the gas-phase dissociative ionization e⁻ + GeCl3(OtBu) → GeCl2(OtBu) + Cl⁺ + 2 e⁻ | r²SCAN-D4//ωB97X-D3(BJ) (remark: not checked against measurements) | thermochemical threshold energy at 0 K: 16.78 eV